Calculated properties

Within r2SCAN ΔSCF on r2SCAN+rVV10 geometries, a surface Ta atom (bonded to 5 N, and to N of the adsorbate; 0.6 Å below the adsorbate-free surface's top heavy atom) beside reacted N2O (split into N2 (on Ta) and O (on Ta)) on bare cubic TaN(100), distorted (coverage 0.65 per nm²) (remark: its lab check passed, but had no case like this; the thin slab distorts; the surface is metastable, as it has a lower form; the slab is probably too thin, so it may be 0.4 eV off; other products may be lower) is found to have a core-level Ta 4f7/2 binding-energy shift (relative to the substrate's own line) of -0.21 eV, an initial-state part of the Ta 4f7/2 shift (relative to the substrate's own line) of -0.33 eV and a final-state (screening) part of the Ta 4f7/2 shift (relative to the substrate's own line) of 0.12 eV.